* Al6C3N2 [R-3m], neutral Al monovacancy (V_Al) (next to 1 C and 3 N), supercell size: 33 atoms: PBE (remark: doubtful) net spin magnetisation per cell 0.125 Bohr magnetons, max. atomic spin moment m_s 0.025 Bohr magnetons
* Ta3Sn [Pm-3n], Zr substituting for Ta, 1 in 24: PBE (remark: doubtful) electronic DOS in a window of about ±0.4 eV centered on the Fermi energy 0.960 states/eV per atom
* TaGa2Ag [Fmmm]: PBE (remark: doubtful: the cell and its end members may not have kept one structure) enthalpy of mixing ΔH_mix from the I4/mmm end members TaGa3 and TaAg3 197.1 meV atom⁻¹
* B4 MgSe, (10-10) face, thickness t = 7.3 Å: PBE+D3(BJ) (remark: doubtful: it includes the strain energy of another functional's geometry) specific surface energy 0.6 J/m2
* chalcopyrite ZnGeAs2 [I-42d], Se substitutional on As (Se_As), 1/16 substitution: PBEsol (remark: doubtful: it includes the strain energy of another functional's geometry) substitution energy E_sub 0.1 eV
* ZnCd5SeTe5 [P3m1]: PBEsol calculated largest energy gap near the Fermi level 0.460 eV, calculated energy separation between the highest filled and lowest empty states 0.460 eV
* marshite (CuI), (110) face, thickness t = 14.8 Å: PBEsol ionisation energy 4.6 eV [expt.: CuI (F-43m): ionisation energy 6 eV (photoemission threshold)]
* CdI2-type FeBr2, atomically thin sheet, N = 2 layers: LDA cleavage energy E_cl 0.2 J/m2
* cubic InP [F-43m], (110) face, thickness t = 16.6 Å: PBE ionisation energy 5.2 eV [expt.: ionisation energy 5.69 eV ((110) face, photothreshold)]
* NbTaN2 [P-6m2]: PET-OMAD-S (machine-learned potential) (remark: without LO-TO splitting) maximum zone-center phonon frequency (no LO-TO splitting) 663 cm^-1
* ZnGa2S4, Cu substituting for Zn in a sheet, 1 in 4: HSEsol CBM depth below vacuum 4.9 eV
* In2Al4P2As3Sb [Cm]: PBE (remark: doubtful: it includes the strain energy of another functional's geometry) ΔE_f -0.4 eV/atom